Relaxed structures from a DFT study of the step O-H* + O-HfCl3* → (O)2HfCl2* + HCl (earlier: HfCl4 binds at O-H and loses Cl as HCl) on amorphous InGaZnO4 with 6.9 OH per nm²

They can include metastable forms, forms that only their symmetry keeps from distorting, and reference structures, such as a clean host or a free molecule. Many lattices were held, and may come from another functional. Learned potentials proposed many of the starting structures, and made any amorphous part.

A slab (3 Cl, 12 Ga, 13 H, 1 Hf, 12 In, 55 O and 12 Zn atoms), relaxed in r2SCAN+rVV10 with the first 49 atoms held:
108
Lattice="10.829 0 0 0.3179 10.7511 0 0 0 25" pbc="T T F"
H 6.159 1.301 4.788
H 9.985 6.903 4.75
O 6.706 1.677 5.482
H 1.831 8.44 5.487
O 10.09 6.826 5.7
O 8.868 9.608 5.8
H 6.772 5.285 5.884
O 2.513 8.651 6.131
H 3.297 10.146 6.311
O 6.423 4.947 6.713
Zn 3.717 7.121 6.652
Zn 6.086 3.032 6.78
O 2.601 5.678 6.766
Zn 0.766 6.134 6.838
Ga 9.493 8.29 6.821
In 7.698 0.346 6.874
O 3.888 10.652 6.912
O 5.386 7.717 7.192
O 0.259 7.92 7.801
O 4.489 2.702 7.864
Ga 4.83 9.322 7.923
O 7.258 2.042 8.019
O 1.716 3.176 7.993
Zn 1.709 9.127 7.986
H 9.552 5.044 8.146
O 6.345 10.305 8.126
In 2.622 1.39 8.152
O 10.501 5.272 8.197
O 8.415 7.617 8.2
In 3.377 4.463 8.328
In 6.727 6.307 8.395
O 9.246 10.389 8.537
O 0.994 0.127 8.631
O 3.435 8.629 8.993
In 5.629 1.426 9.35
O 4.987 5.459 9.332
Ga 10.218 0.599 9.431
O 8.09 4.944 9.369
O 9.913 2.411 9.484
Zn 8.079 2.971 9.499
In 7.68 9.351 9.533
In 0.573 3.853 9.64
In 10.23 7.105 9.588
O 3.678 0.929 9.87
O 2.184 5.177 9.933
Zn 4.381 7.154 10.131
O 6.287 7.765 10.135
O 6.467 2.804 10.714
Zn 2.419 8.977 10.718
O 0.557 8.528 10.608
O 6.561 0.069 10.741
O 1.525 2.372 11.033
Zn 5.686 4.584 11.024
O 10.434 5.539 10.961
Ga 8.701 4.988 11.186
O 8.759 8.305 11.186
O 9.998 0.361 11.297
Ga 2.908 1.231 11.586
O 3.27 7.356 11.639
Ga 7.108 7.547 11.843
Ga 10.254 9.337 11.823
O 8.933 3.314 11.93
In 2.236 5.456 12.03
O 7.193 5.714 11.972
O 2.963 10.181 12.074
O 4.227 4.68 12.339
In 6.456 1.247 12.382
In 10.763 2.199 12.401
O 4.365 1.718 12.668
O 5.958 8.469 12.919
Zn 4.072 8.585 12.939
O 0.981 4.065 13.37
Ga 4.718 3.355 13.48
O 1.182 6.673 13.478
O 1.472 1.325 13.633
O 10.715 9.579 13.588
O 6.539 2.987 13.694
Ga 8.308 3.435 13.706
Zn 1.797 10.198 13.727
O 7.223 0.026 13.898
H 1.747 7.333 13.945
O 9.454 2.061 14.186
O 9.122 4.965 14.259
O 8.323 8.01 14.312
Zn 9.048 0.217 14.434
O 2.796 8.673 14.412
Ga 6.869 9.14 14.399
Ga 0.198 5.427 14.534
In 1.727 2.757 15.094
O 3.783 3.44 15.077
Ga 8.406 6.39 15.235
Zn 10.239 8.477 15.17
H 3.163 8.733 15.306
H 10.165 2.109 15.632
H 3.89 4.26 15.576
O 10.204 6.691 15.745
O 5.684 8.924 15.754
O 1.279 4.669 15.937
O 6.878 5.931 16.049
O 10.015 10.205 16.115
O 0.066 2.005 16.31
H 6.374 6.727 16.269
H 5.652 9.646 16.39
Cl 2.678 0.899 16.722
H 0.89 4.78 16.811
Hf 0.254 0.185 17.23
Cl 1.603 8.748 17.408
Cl 10.235 0.608 19.351

A slab (3 Cl, 12 Ga, 13 H, 1 Hf, 12 In, 55 O and 12 Zn atoms), relaxed in rev-vdW-DF2 with the first 49 atoms held:
108
Lattice="10.829 0 0 0.3179 10.7511 0 0 0 25" pbc="T T F"
H 6.159 1.301 4.788
H 9.985 6.903 4.75
O 6.706 1.677 5.482
H 1.831 8.44 5.487
O 10.09 6.826 5.7
O 8.868 9.608 5.8
H 6.772 5.285 5.884
O 2.513 8.651 6.131
H 3.297 10.146 6.311
O 6.423 4.947 6.713
Zn 3.717 7.121 6.652
Zn 6.086 3.032 6.78
O 2.601 5.678 6.766
Zn 0.766 6.134 6.838
Ga 9.493 8.29 6.821
In 7.698 0.346 6.874
O 3.888 10.652 6.912
O 5.386 7.717 7.192
O 0.259 7.92 7.801
O 4.489 2.702 7.864
Ga 4.83 9.322 7.923
O 7.258 2.042 8.019
O 1.716 3.176 7.993
Zn 1.709 9.127 7.986
H 9.552 5.044 8.146
O 6.345 10.305 8.126
In 2.622 1.39 8.152
O 10.501 5.272 8.197
O 8.415 7.617 8.2
In 3.377 4.463 8.328
In 6.727 6.307 8.395
O 9.246 10.389 8.537
O 0.994 0.127 8.631
O 3.435 8.629 8.993
In 5.629 1.426 9.35
O 4.987 5.459 9.332
Ga 10.218 0.599 9.431
O 8.09 4.944 9.369
O 9.913 2.411 9.484
Zn 8.079 2.971 9.499
In 7.68 9.351 9.533
In 0.573 3.853 9.64
In 10.23 7.105 9.588
O 3.678 0.929 9.87
O 2.184 5.177 9.933
Zn 4.381 7.154 10.131
O 6.287 7.765 10.135
O 6.467 2.804 10.714
Zn 2.419 8.977 10.718
O 0.542 8.538 10.63
O 6.522 0.048 10.763
Zn 5.666 4.573 11.048
O 10.445 5.539 10.982
O 1.534 2.384 11.088
Ga 8.702 4.982 11.211
O 8.743 8.303 11.237
O 9.991 0.372 11.321
Ga 2.929 1.226 11.607
O 3.272 7.349 11.648
Ga 7.076 7.54 11.855
Ga 10.251 9.345 11.88
O 8.941 3.316 11.999
O 7.18 5.7 12
In 2.221 5.442 12.062
O 2.944 10.176 12.106
In 6.485 1.242 12.412
O 4.231 4.688 12.392
In 10.781 2.196 12.482
O 4.381 1.708 12.714
O 5.972 8.41 13.023
Zn 4.07 8.566 12.972
O 0.995 4.068 13.443
Ga 4.725 3.354 13.539
O 1.179 6.701 13.515
O 1.48 1.313 13.744
O 6.555 2.978 13.748
O 10.685 9.568 13.669
Ga 8.323 3.475 13.792
Zn 1.794 10.176 13.806
O 7.247 0.002 13.931
H 1.773 7.333 14.011
O 9.475 2.098 14.298
O 9.119 5.033 14.34
Zn 9.044 0.247 14.547
O 2.817 8.649 14.482
Ga 6.793 9.176 14.536
Ga 0.228 5.453 14.611
O 8.236 8.057 14.767
In 1.76 2.758 15.207
O 3.838 3.436 15.174
Zn 10.206 8.51 15.332
H 3.323 8.785 15.314
Ga 8.437 6.357 15.509
H 3.9 4.298 15.628
O 5.405 9.226 15.722
H 10.178 2.16 15.757
O 10.273 6.697 15.886
O 1.377 4.721 16.006
O 10.07 10.262 16.231
H 5.364 10.039 16.256
O 7.039 5.641 16.396
O 0.083 2.073 16.45
Cl 2.713 0.997 16.933
H 0.988 4.841 16.892
H 6.531 6.326 16.868
Hf 0.281 0.249 17.395
Cl 1.66 8.838 17.631
Cl 10.185 0.676 19.493

A slab (3 Cl, 12 Ga, 13 H, 1 Hf, 12 In, 55 O and 12 Zn atoms), relaxed in PBEsol with the first 49 atoms held:
108
Lattice="10.829 0 0 0.3179 10.7511 0 0 0 25" pbc="T T F"
H 6.159 1.301 4.788
H 9.985 6.903 4.75
O 6.706 1.677 5.482
H 1.831 8.44 5.487
O 10.09 6.826 5.7
O 8.868 9.608 5.8
H 6.772 5.285 5.884
O 2.513 8.651 6.131
H 3.297 10.146 6.311
O 6.423 4.947 6.713
Zn 3.717 7.121 6.652
Zn 6.086 3.032 6.78
O 2.601 5.678 6.766
Zn 0.766 6.134 6.838
Ga 9.493 8.29 6.821
In 7.698 0.346 6.874
O 3.888 10.652 6.912
O 5.386 7.717 7.192
O 0.259 7.92 7.801
O 4.489 2.702 7.864
Ga 4.83 9.322 7.923
O 7.258 2.042 8.019
O 1.716 3.176 7.993
Zn 1.709 9.127 7.986
H 9.552 5.044 8.146
O 6.345 10.305 8.126
In 2.622 1.39 8.152
O 10.501 5.272 8.197
O 8.415 7.617 8.2
In 3.377 4.463 8.328
In 6.727 6.307 8.395
O 9.246 10.389 8.537
O 0.994 0.127 8.631
O 3.435 8.629 8.993
In 5.629 1.426 9.35
O 4.987 5.459 9.332
Ga 10.218 0.599 9.431
O 8.09 4.944 9.369
O 9.913 2.411 9.484
Zn 8.079 2.971 9.499
In 7.68 9.351 9.533
In 0.573 3.853 9.64
In 10.23 7.105 9.588
O 3.678 0.929 9.87
O 2.184 5.177 9.933
Zn 4.381 7.154 10.131
O 6.287 7.765 10.135
O 6.467 2.804 10.714
Zn 2.419 8.977 10.718
O 0.556 8.533 10.607
O 6.55 0.068 10.745
Zn 5.692 4.581 11.026
O 10.438 5.537 10.959
O 1.53 2.371 11.052
Ga 8.704 4.986 11.183
O 8.756 8.306 11.182
O 9.999 0.37 11.296
Ga 2.917 1.226 11.59
O 3.265 7.347 11.633
Ga 10.249 9.345 11.813
Ga 7.106 7.54 11.852
O 8.95 3.327 11.96
In 2.242 5.431 12.039
O 7.197 5.705 11.979
O 2.968 10.172 12.08
In 6.457 1.231 12.396
In 10.78 2.194 12.43
O 4.245 4.685 12.35
O 4.372 1.709 12.676
O 5.946 8.446 12.942
Zn 4.063 8.556 12.944
O 0.984 4.043 13.403
Ga 4.722 3.348 13.484
O 1.204 6.64 13.488
O 10.701 9.586 13.581
O 1.496 1.312 13.663
O 6.544 2.964 13.711
Ga 8.31 3.437 13.727
Zn 1.783 10.187 13.715
O 7.192 0.003 13.937
H 1.772 7.338 13.938
O 9.441 2.033 14.196
O 8.337 7.963 14.283
O 9.12 4.928 14.378
O 2.753 8.634 14.387
Ga 6.882 9.093 14.419
Zn 9.018 0.194 14.453
Ga 0.221 5.416 14.571
In 1.75 2.745 15.139
O 3.812 3.432 15.093
Zn 10.23 8.475 15.146
Ga 8.425 6.391 15.316
H 3.023 8.67 15.33
H 10.147 2.089 15.522
H 3.885 4.283 15.566
O 10.242 6.707 15.765
O 5.789 8.789 15.833
O 1.322 4.672 15.97
O 10.012 10.182 16.118
O 6.933 6.074 16.238
O 10.854 2.007 16.274
H 6.448 6.929 16.327
H 5.765 9.503 16.493
H 0.909 4.754 16.849
Cl 2.654 1.055 16.888
Hf 0.237 0.225 17.223
Cl 1.713 8.85 17.357
Cl 10.193 0.59 19.339

A slab (2 Cl, 12 Ga, 12 H, 1 Hf, 12 In, 55 O and 12 Zn atoms), relaxed in r2SCAN+rVV10 with the first 49 atoms held:
106
Lattice="10.829 0 0 0.3179 10.7511 0 0 0 24" pbc="T T F"
H 6.159 1.301 4.788
H 9.985 6.903 4.75
O 6.706 1.677 5.482
H 1.831 8.44 5.487
O 10.09 6.826 5.7
O 8.868 9.608 5.8
H 6.772 5.285 5.884
O 2.513 8.651 6.131
H 3.297 10.146 6.311
O 6.423 4.947 6.713
Zn 3.717 7.121 6.652
Zn 6.086 3.032 6.78
O 2.601 5.678 6.766
Zn 0.766 6.134 6.838
Ga 9.493 8.29 6.821
In 7.698 0.346 6.874
O 3.888 10.652 6.912
O 5.386 7.717 7.192
O 0.259 7.92 7.801
O 4.489 2.702 7.864
Ga 4.83 9.322 7.923
O 7.258 2.042 8.019
O 1.716 3.176 7.993
Zn 1.709 9.127 7.986
H 9.552 5.044 8.146
O 6.345 10.305 8.126
In 2.622 1.39 8.152
O 10.501 5.272 8.197
O 8.415 7.617 8.2
In 3.377 4.463 8.328
In 6.727 6.307 8.395
O 9.246 10.389 8.537
O 0.994 0.127 8.631
O 3.435 8.629 8.993
In 5.629 1.426 9.35
O 4.987 5.459 9.332
Ga 10.218 0.599 9.431
O 8.09 4.944 9.369
O 9.913 2.411 9.484
Zn 8.079 2.971 9.499
In 7.68 9.351 9.533
In 0.573 3.853 9.64
In 10.23 7.105 9.588
O 3.678 0.929 9.87
O 2.184 5.177 9.933
Zn 4.381 7.154 10.131
O 6.287 7.765 10.135
O 6.467 2.804 10.714
Zn 2.419 8.977 10.718
O 0.563 8.523 10.617
O 6.588 0.078 10.734
O 1.542 2.368 10.971
Zn 5.671 4.58 11.037
O 10.413 5.534 10.965
Ga 8.682 4.978 11.199
O 8.768 8.309 11.175
O 9.984 0.361 11.285
Ga 2.915 1.226 11.615
O 3.286 7.337 11.652
Ga 7.12 7.556 11.848
Ga 10.252 9.342 11.818
O 8.911 3.292 11.947
In 2.267 5.442 12.036
O 7.176 5.721 11.969
O 3.024 10.145 12.059
In 10.764 2.184 12.308
In 6.533 1.268 12.364
O 4.242 4.636 12.393
O 4.432 1.681 12.648
O 5.988 8.534 12.908
Zn 4.099 8.59 12.921
O 0.969 4.086 13.314
O 1.595 1.316 13.438
Ga 4.737 3.29 13.519
O 1.226 6.663 13.518
O 10.768 9.613 13.566
Zn 1.841 10.194 13.704
O 6.586 2.962 13.756
Ga 8.38 3.384 13.758
O 7.396 0.063 13.861
H 1.786 7.316 13.993
O 9.68 2.13 14.227
O 9.104 4.984 14.246
O 8.35 7.978 14.187
Ga 6.968 9.202 14.341
O 2.85 8.698 14.446
Zn 9.193 0.325 14.529
Ga 0.168 5.423 14.51
In 1.575 2.701 14.961
Zn 10.233 8.465 15.045
O 3.696 3.25 15.071
Ga 8.405 6.417 15.219
H 3.243 8.776 15.326
H 3.867 3.96 15.701
O 10.211 6.72 15.725
O 5.863 9.001 15.768
O 1.055 4.503 15.939
O 6.904 6.044 16.114
O 10.053 10.116 16.136
H 6.416 6.867 16.267
O 1.191 1.36 16.46
H 5.966 9.665 16.457
H 0.649 4.585 16.808
Hf 0.251 0.02 17.362
Cl 2.051 8.949 17.684
Cl 10.051 0.905 19.281

A slab (2 Cl, 12 Ga, 12 H, 1 Hf, 12 In, 55 O and 12 Zn atoms), relaxed in rev-vdW-DF2 with the first 49 atoms held:
106
Lattice="10.829 0 0 0.3179 10.7511 0 0 0 24" pbc="T T F"
H 6.159 1.301 4.788
H 9.985 6.903 4.75
O 6.706 1.677 5.482
H 1.831 8.44 5.487
O 10.09 6.826 5.7
O 8.868 9.608 5.8
H 6.772 5.285 5.884
O 2.513 8.651 6.131
H 3.297 10.146 6.311
O 6.423 4.947 6.713
Zn 3.717 7.121 6.652
Zn 6.086 3.032 6.78
O 2.601 5.678 6.766
Zn 0.766 6.134 6.838
Ga 9.493 8.29 6.821
In 7.698 0.346 6.874
O 3.888 10.652 6.912
O 5.386 7.717 7.192
O 0.259 7.92 7.801
O 4.489 2.702 7.864
Ga 4.83 9.322 7.923
O 7.258 2.042 8.019
O 1.716 3.176 7.993
Zn 1.709 9.127 7.986
H 9.552 5.044 8.146
O 6.345 10.305 8.126
In 2.622 1.39 8.152
O 10.501 5.272 8.197
O 8.415 7.617 8.2
In 3.377 4.463 8.328
In 6.727 6.307 8.395
O 9.246 10.389 8.537
O 0.994 0.127 8.631
O 3.435 8.629 8.993
In 5.629 1.426 9.35
O 4.987 5.459 9.332
Ga 10.218 0.599 9.431
O 8.09 4.944 9.369
O 9.913 2.411 9.484
Zn 8.079 2.971 9.499
In 7.68 9.351 9.533
In 0.573 3.853 9.64
In 10.23 7.105 9.588
O 3.678 0.929 9.87
O 2.184 5.177 9.933
Zn 4.381 7.154 10.131
O 6.287 7.765 10.135
O 6.467 2.804 10.714
Zn 2.419 8.977 10.718
O 0.551 8.53 10.637
O 6.56 0.065 10.759
O 1.546 2.38 11.029
O 10.423 5.532 10.988
Zn 5.645 4.568 11.073
Ga 8.68 4.974 11.219
O 8.757 8.305 11.214
O 9.971 0.371 11.305
Ga 2.936 1.227 11.633
O 3.282 7.33 11.664
Ga 7.097 7.553 11.869
Ga 10.247 9.348 11.867
O 8.907 3.293 12.007
O 7.162 5.71 12.002
In 2.238 5.435 12.072
O 3.001 10.147 12.088
In 6.551 1.269 12.397
In 10.77 2.18 12.383
O 4.233 4.643 12.451
O 4.438 1.676 12.696
O 5.988 8.529 12.962
Zn 4.09 8.569 12.961
O 0.962 4.094 13.394
O 1.588 1.317 13.549
Ga 4.723 3.291 13.593
O 1.207 6.695 13.566
O 10.747 9.618 13.63
O 6.582 2.962 13.811
Ga 8.376 3.416 13.832
Zn 1.837 10.185 13.765
O 7.377 0.071 13.941
H 1.802 7.321 14.063
O 9.679 2.155 14.319
O 9.092 5.02 14.343
O 8.314 7.996 14.381
Ga 6.92 9.216 14.439
O 2.86 8.678 14.506
Zn 9.165 0.354 14.641
Ga 0.176 5.452 14.599
In 1.564 2.707 15.081
Zn 10.208 8.483 15.14
O 3.716 3.23 15.175
Ga 8.388 6.414 15.392
H 3.318 8.792 15.365
H 3.891 3.959 15.8
O 5.721 9.057 15.814
O 10.22 6.732 15.855
O 1.117 4.558 16.034
O 10.081 10.149 16.236
O 6.896 5.983 16.301
H 6.381 6.799 16.462
H 5.803 9.747 16.494
O 1.187 1.434 16.651
H 0.694 4.633 16.909
Hf 0.262 0.039 17.506
Cl 2.112 8.999 17.816
Cl 10.017 0.852 19.441

A slab (2 Cl, 12 Ga, 12 H, 1 Hf, 12 In, 55 O and 12 Zn atoms), relaxed in PBEsol with the first 49 atoms held:
106
Lattice="10.829 0 0 0.3179 10.7511 0 0 0 24" pbc="T T F"
H 6.159 1.301 4.788
H 9.985 6.903 4.75
O 6.706 1.677 5.482
H 1.831 8.44 5.487
O 10.09 6.826 5.7
O 8.868 9.608 5.8
H 6.772 5.285 5.884
O 2.513 8.651 6.131
H 3.297 10.146 6.311
O 6.423 4.947 6.713
Zn 3.717 7.121 6.652
Zn 6.086 3.032 6.78
O 2.601 5.678 6.766
Zn 0.766 6.134 6.838
Ga 9.493 8.29 6.821
In 7.698 0.346 6.874
O 3.888 10.652 6.912
O 5.386 7.717 7.192
O 0.259 7.92 7.801
O 4.489 2.702 7.864
Ga 4.83 9.322 7.923
O 7.258 2.042 8.019
O 1.716 3.176 7.993
Zn 1.709 9.127 7.986
H 9.552 5.044 8.146
O 6.345 10.305 8.126
In 2.622 1.39 8.152
O 10.501 5.272 8.197
O 8.415 7.617 8.2
In 3.377 4.463 8.328
In 6.727 6.307 8.395
O 9.246 10.389 8.537
O 0.994 0.127 8.631
O 3.435 8.629 8.993
In 5.629 1.426 9.35
O 4.987 5.459 9.332
Ga 10.218 0.599 9.431
O 8.09 4.944 9.369
O 9.913 2.411 9.484
Zn 8.079 2.971 9.499
In 7.68 9.351 9.533
In 0.573 3.853 9.64
In 10.23 7.105 9.588
O 3.678 0.929 9.87
O 2.184 5.177 9.933
Zn 4.381 7.154 10.131
O 6.287 7.765 10.135
O 6.467 2.804 10.714
Zn 2.419 8.977 10.718
O 0.561 8.529 10.615
O 6.573 0.076 10.74
O 1.541 2.363 10.991
Zn 5.678 4.578 11.046
O 10.417 5.533 10.962
Ga 8.685 4.979 11.192
O 8.763 8.306 11.175
O 9.976 0.366 11.283
Ga 2.925 1.224 11.618
O 3.287 7.334 11.65
Ga 10.243 9.347 11.81
Ga 7.113 7.549 11.858
O 8.916 3.305 11.961
In 2.279 5.423 12.044
O 7.179 5.714 11.976
O 3.027 10.14 12.064
In 10.765 2.179 12.328
In 6.537 1.257 12.378
O 4.26 4.641 12.409
O 4.435 1.674 12.661
O 5.98 8.514 12.935
Zn 4.094 8.572 12.935
O 0.965 4.073 13.334
O 1.595 1.303 13.471
Ga 4.739 3.284 13.529
O 1.249 6.639 13.522
O 10.749 9.612 13.559
Zn 1.819 10.179 13.681
O 6.587 2.946 13.769
Ga 8.378 3.392 13.768
O 7.369 0.049 13.905
H 1.812 7.328 13.985
O 9.66 2.113 14.225
O 8.353 7.947 14.189
O 9.105 4.962 14.334
O 2.802 8.659 14.421
Ga 6.974 9.171 14.369
Zn 9.174 0.32 14.545
Ga 0.188 5.426 14.537
In 1.589 2.707 14.981
Zn 10.212 8.464 15.03
O 3.715 3.239 15.092
Ga 8.414 6.412 15.284
H 3.124 8.728 15.345
H 3.85 3.997 15.691
O 10.235 6.733 15.742
O 5.924 8.906 15.828
O 1.119 4.532 15.959
O 10.087 10.115 16.133
O 6.939 6.143 16.245
H 6.476 7.012 16.314
O 1.16 1.439 16.528
H 6.011 9.588 16.515
H 0.68 4.572 16.827
Hf 0.289 0.012 17.363
Cl 2.201 9.025 17.602
Cl 10.115 0.737 19.353
